With r2SCAN+rVV10, we obtain for monoclinic Sn2O(C4O4)·H2O (C2/m, no. 12) a stiffness matrix element C46 of -0.6 GPa. Calculations on monoclinic V4CrGa (C2/m, no. 12) with r²SCAN yield a stiffness matrix element C44 of 61.0 GPa, a stiffness matrix element C55 of 86.9 GPa, a stiffness matrix element C66 of 94.3 GPa, a stiffness matrix element C15 of -9.5 GPa, a stiffness matrix element C25 of -6.0 GPa and a stiffness matrix element C35 of 0.4 GPa. Calculations on tetragonal ScCu4ZnAl2 (P4/mmm, no. 123) with r²SCAN yield a stiffness matrix element C11 of 218 GPa, a stiffness matrix element C12 of 36.1 GPa, a stiffness matrix element C13 of 113 GPa, a stiffness matrix element C33 of 128 GPa, a stiffness matrix element C44 of 76.4 GPa and a stiffness matrix element C66 of 33.2 GPa. With r2SCAN+rVV10, we obtain for triclinic C6H4O2N2 (P-1, no. 2) a stiffness matrix element C44 of 9.2 GPa, a stiffness matrix element C55 of 11.2 GPa, a stiffness matrix element C66 of 5.1 GPa, a stiffness matrix element C14 of 2.5 GPa, a stiffness matrix element C15 of -4.7 GPa and a stiffness matrix element C16 of -0.8 GPa. With r²SCAN, we obtain for orthorhombic TaV2P (Cmcm, no. 63) a stiffness matrix element C11 of 360 GPa, a stiffness matrix element C12 of 157 GPa, a stiffness matrix element C13 of 157 GPa, a stiffness matrix element C22 of 383 GPa, a stiffness matrix element C23 of 152 GPa and a stiffness matrix element C33 of 370 GPa. Calculations on triclinic C26H20N4O18Tb2 (P-1, no. 2) with r2SCAN+rVV10 yield a stiffness matrix element C45 of 0.4 GPa, a stiffness matrix element C46 of -7.0 GPa and a stiffness matrix element C56 of 0.7 GPa. With r2SCAN+rVV10, we obtain for monoclinic KSbI4 (C2/m, no. 12) a stiffness matrix element C46 of -0.3 GPa. Calculations on pyrite-type SiAs2 with r²SCAN yield a stiffness matrix element C11 of 142 GPa, a stiffness matrix element C12 of 63.7 GPa and a stiffness matrix element C44 of 71.7 GPa. With r2SCAN+U+rVV10, we obtain for monoclinic FeNF2 (C2/m, no. 12) a stiffness matrix element C44 of 29.5 GPa, a stiffness matrix element C55 of 1.0 GPa, a stiffness matrix element C66 of 2.8 GPa, a stiffness matrix element C15 of 0.3 GPa, a stiffness matrix element C25 of -0.7 GPa and a stiffness matrix element C35 of -1.7 GPa. Calculations on Ni2InP (Pmmn) with r²SCAN yield a stiffness matrix element C11 of 205 GPa, a stiffness matrix element C12 of 117 GPa, a stiffness matrix element C13 of 100 GPa, a stiffness matrix element C22 of 169 GPa, a stiffness matrix element C23 of 101 GPa and a stiffness matrix element C33 of 172 GPa. Calculations on monoclinic Ca2Cu(AsO4)2·2H2O (P2_1/c, no. 14) with r²SCAN yield a stiffness matrix element C46 of 4.8 GPa. Calculations on monoclinic NiCr3(PO4)4 (Pm, no. 6) with r2SCAN+U yield a stiffness matrix element C46 of 0.8 GPa. With r²SCAN, we obtain for triclinic MgMo3S4 (P-1, no. 2) a stiffness matrix element C45 of 2.0 GPa, a stiffness matrix element C46 of 6.5 GPa and a stiffness matrix element C56 of -4.6 GPa. Calculations on monoclinic CoV2O6 with r2SCAN+U yield a stiffness matrix element C11 of 126 GPa, a stiffness matrix element C12 of 79.4 GPa, a stiffness matrix element C13 of 30.9 GPa, a stiffness matrix element C22 of 228 GPa, a stiffness matrix element C23 of 76.3 GPa and a stiffness matrix element C33 of 87.7 GPa. Calculations on α-VO(SO4) with r2SCAN+U+rVV10 yield a stiffness matrix element C16 of 1.4 GPa. With r²SCAN, we obtain for orthorhombic InB4O7 (Pmn2_1, no. 31) a stiffness matrix element C11 of 307 GPa, a stiffness matrix element C12 of 60.7 GPa, a stiffness matrix element C13 of 49.9 GPa, a stiffness matrix element C22 of 320 GPa, a stiffness matrix element C23 of 40.6 GPa and a stiffness matrix element C33 of 365 GPa. With r2SCAN+rVV10, we obtain for monoclinic La4BiPTe2 (P2/m, no. 10) a stiffness matrix element C11 of 102 GPa, a stiffness matrix element C12 of 31.6 GPa, a stiffness matrix element C13 of 48.3 GPa, a stiffness matrix element C22 of 105 GPa, a stiffness matrix element C23 of 48.2 GPa and a stiffness matrix element C33 of 89.8 GPa. Calculations on triclinic Gd2W4O15 (P-1, no. 2) with r²SCAN yield a stiffness matrix element C44 of 21.3 GPa, a stiffness matrix element C55 of 17.4 GPa, a stiffness matrix element C66 of 27.2 GPa, a stiffness matrix element C14 of 1.4 GPa, a stiffness matrix element C15 of 9.3 GPa and a stiffness matrix element C16 of -4.3 GPa. With r²SCAN, we obtain for La3Ni2In4 (C2/m) a stiffness matrix element C11 of 112 GPa, a stiffness matrix element C12 of 55.1 GPa, a stiffness matrix element C13 of 34.8 GPa, a stiffness matrix element C22 of 102 GPa, a stiffness matrix element C23 of 51.0 GPa and a stiffness matrix element C33 of 96.6 GPa. Calculations on ZnGaAlO4 (Imma) with r²SCAN yield a stiffness matrix element C44 of 133 GPa, a stiffness matrix element C55 of 132 GPa and a stiffness matrix element C66 of 61.8 GPa. Calculations on triclinic CaRuO4 (P-1, no. 2) with r²SCAN yield a stiffness matrix element C24 of -12.9 GPa, a stiffness matrix element C25 of -6.7 GPa, a stiffness matrix element C26 of 12.7 GPa, a stiffness matrix element C34 of -6.6 GPa, a stiffness matrix element C35 of -17.1 GPa and a stiffness matrix element C36 of -6.2 GPa. Calculations on tetragonal V2NiB2 (P4/mbm, no. 127) with r²SCAN yield a stiffness matrix element C11 of 457 GPa, a stiffness matrix element C12 of 155 GPa, a stiffness matrix element C13 of 226 GPa, a stiffness matrix element C33 of 381 GPa, a stiffness matrix element C44 of 245 GPa and a stiffness matrix element C66 of 217 GPa. Calculations on Mn2Pt5Zn (Pbam) with r²SCAN yield a stiffness matrix element C11 of 334 GPa, a stiffness matrix element C12 of 121 GPa, a stiffness matrix element C13 of 168 GPa, a stiffness matrix element C22 of 326 GPa, a stiffness matrix element C23 of 174 GPa and a stiffness matrix element C33 of 285 GPa. Calculations on monoclinic Ba2MnO3 (C2/c, no. 15) with r2SCAN+U yield a stiffness matrix element C44 of 41.2 GPa, a stiffness matrix element C55 of 42.4 GPa, a stiffness matrix element C66 of 29.0 GPa, a stiffness matrix element C15 of -10.5 GPa, a stiffness matrix element C25 of -2.7 GPa and a stiffness matrix element C35 of 2.9 GPa. Calculations on monoclinic MgSb2Se4 (C2/m, no. 12) with r2SCAN+rVV10 yield a stiffness matrix element C11 of 42.1 GPa, a stiffness matrix element C12 of 21.2 GPa, a stiffness matrix element C13 of 11.4 GPa, a stiffness matrix element C22 of 78.3 GPa, a stiffness matrix element C23 of 12.6 GPa and a stiffness matrix element C33 of 28.6 GPa. With r²SCAN, we obtain for Ni2Cu2Zn (C2/m) a stiffness matrix element C11 of 266 GPa, a stiffness matrix element C12 of 155 GPa, a stiffness matrix element C13 of 112 GPa, a stiffness matrix element C22 of 226 GPa, a stiffness matrix element C23 of 153 GPa and a stiffness matrix element C33 of 271 GPa. With r²SCAN, we obtain for V5CrGa2 (I4/mmm) a stiffness matrix element C11 of 307 GPa, a stiffness matrix element C12 of 90.3 GPa, a stiffness matrix element C13 of 111 GPa, a stiffness matrix element C33 of 223 GPa, a stiffness matrix element C44 of 107 GPa and a stiffness matrix element C66 of 90.5 GPa. Calculations on tetragonal CuHg2AlS4 (I-4, no. 82) with r²SCAN yield a stiffness matrix element C16 of -0.7 GPa. Calculations on monoclinic Ba2ZnO3 (C2/c, no. 15) with r²SCAN yield a stiffness matrix element C44 of 39.6 GPa, a stiffness matrix element C55 of 46.0 GPa, a stiffness matrix element C66 of 23.6 GPa, a stiffness matrix element C15 of -10.6 GPa, a stiffness matrix element C25 of -2.5 GPa and a stiffness matrix element C35 of -0.5 GPa. With r²SCAN, we obtain for YMgIr4 (F-43m) a stiffness matrix element C11 of 248 GPa, a stiffness matrix element C12 of 193 GPa and a stiffness matrix element C44 of 92.1 GPa. With r2SCAN+rVV10, we obtain for monoclinic Y6Bi5Te (C2/m, no. 12) a stiffness matrix element C11 of 110 GPa, a stiffness matrix element C12 of 30.8 GPa, a stiffness matrix element C13 of 44.2 GPa, a stiffness matrix element C22 of 110 GPa, a stiffness matrix element C23 of 44.1 GPa and a stiffness matrix element C33 of 96.5 GPa. Calculations on tetragonal Pd5SiBi (P4/mmm, no. 123) with r²SCAN yield a stiffness matrix element C11 of 206 GPa, a stiffness matrix element C12 of 158 GPa, a stiffness matrix element C13 of 110 GPa, a stiffness matrix element C33 of 208 GPa, a stiffness matrix element C44 of 34.3 GPa and a stiffness matrix element C66 of 81.4 GPa.